{"compound": "palladium indium antimonide Pd3InSb2", "space_group": "Cmcm", "system": "(110) surface plane", "method": "RPA, on RPBE's structures", "E_ads(H) from the RPA [eV]": -0.18, "CO adsorption energy (RPA) [eV]": -0.63, "E_ads(H) − E_ads(CO) (RPA) [eV]": 0.45}
{"compound": "cesium sodium antimonide Cs2NaSb", "space_group": "P63/mmc", "method": "r2SCAN+rVV10", "total magnetic moment per atom [μB/atom]": 0.00}
{"compound": "orthorhombic ZnAs", "system": "gap: HSE06, wavelength: 589, thickness: 500", "method": "DFT (r2SCAN)", "calculated Kane energy parameter of the lowest vertical band-to-band transition [eV]": 0.32}
{"compound": "LaFeAsO", "space_group": "P4/nmm", "method": "DFT (r2SCAN)", "total magnetic moment per atom [μB/atom]": 0.00}
{"compound": "strontium rhodium boride SrRh2B2", "space_group": "Fddd", "system": "fluorine interstitial defect", "method": "DFT (r2SCAN)", "binding energy of an extra fluorine atom to the host lattice [eV]": 1.93, "V(host + one F atom) − V(host) [Å³]": 7.3, "change in total magnetization of the cell upon insertion of one F atom [μ_B]": 0.00}
{"compound": "magnesium cadmium zinc selenide Mg2CdZnSe4", "space_group": "I-42m", "method": "G₀W₀@r2SCAN (with r2SCAN's spin-orbit coupling added)", "calculated spin-orbit-corrected G0W0 minimum direct gap [eV]": 3.18, "calculated difference between the direct and fundamental band gaps (G0W0+SOC) [eV]": 0.00}
{"compound": "Zn2SiSe4", "space_group": "I-42m", "method": "G0W0 with spin-orbit coupling", "calculated band gap Eg [eV]": 3.54}
{"compound": "Cs2ZrO3", "space_group": "Cmcm", "method": "r2SCAN+rVV10", "volume [Å^3/atom]": 21.3}
{"compound": "AgMgInSe3", "space_group": "Cm", "method": "the study of doping limits (r2SCAN+rVV10, against HSE06's band edges)", "E_CBM − E_pin for n-type doping [eV]": 0.02, "p-type dopability limit above the valence band edge [eV]": 0.27, "larger of the n-type and p-type doping limits [eV]": 0.27}
{"compound": "inverse spinel FeGa2O4", "space_group": "Imma", "system": "(001) surface plane", "method": "DFT (r2SCAN)", "work function Φ [eV]": 5.68}
{"compound": "Ti7ReCo16Ge8", "space_group": "Fm-3m", "method": "DFT (r2SCAN)", "density [g/cm3]": 8.64, "decomposition energy (negative if stable) [meV/atom]": 32, "cohesive energy of the solid [eV atom⁻¹]": 5.01, "density of states at the Fermi level [per eV per atom]": 0.20}
{"compound": "Gd2SCl4", "space_group": "C2/c", "method": "DFT (r2SCAN)", "density [g/cm3]": 4.85, "decomposition energy (negative if stable) [meV/atom]": 2, "cohesive energy of the solid [eV atom⁻¹]": 4.86}